Calculated properties

Calculations on Be19SiO2N10 in P6_3/mmc, #194 with SCAN yield a computed smallest valence-to-conduction band separation at the same k-point of 2.46 eV.
With r2SCAN+U, we obtain for ZrTi2O5 in Cmcm, #63 a computed smallest valence-to-conduction band separation at the same k-point of 1.23 eV.
With r²SCAN, we obtain for TmSc3O6 in Pcca, #54 (remark: 4f levels left out) a computed smallest valence-to-conduction band separation at the same k-point of 4.60 eV.
Calculations on Os2TaIn in Fm-3m, #225 with HSE06 yield a computed smallest valence-to-conduction band separation at the same k-point of 1.01 eV.
Calculations on Ba4Mn2TaSbO11F in Cm, #8 with HSE06 yield a computed smallest valence-to-conduction band separation at the same k-point of 1.46 eV.
Calculations on magnesium difluoride in Pa-3, #205 with r2SCAN0 yield a computed smallest valence-to-conduction band separation at the same k-point of 10.95 eV, a density of 3.51 g/cm³ and an E_hull (compound itself excluded from the hull) of 60 meV atom⁻¹. In the lab, MgF2 (P42/mnm) shows a band gap of 12.2 eV. In the lab, MgF2 (sellaite, P42/mnm) shows a density of 3.17 g/cm³.
Calculations on wadsleyite (dimagnesium silicate) with HSE06 yield a computed smallest valence-to-conduction band separation at the same k-point of 6.64 eV. Experiment gives Mg2SiO4 (forsterite, Pnma) a band gap of 8.4 eV (single crystal).
With HSE06, we obtain for Cs4WS5 in P2_1/m, #11 a computed smallest valence-to-conduction band separation at the same k-point of 1.40 eV and a computed energy gap including spin-orbit interaction of 1.31 eV.
With HSE06, we obtain for Ba7Ir6O19 in C2/m a computed smallest valence-to-conduction band separation at the same k-point of 1.11 eV.
With r2SCAN+rVV10, we obtain for SrYAuTe3 in Cmcm, #63 a computed smallest valence-to-conduction band separation at the same k-point of 1.08 eV.
With HSE06, we obtain for CaMn2P2 in I4/mmm, #139 a computed smallest valence-to-conduction band separation at the same k-point of 1.20 eV.
Calculations on SrThN2 in R-3m with HSE06 yield a computed smallest valence-to-conduction band separation at the same k-point of 1.90 eV.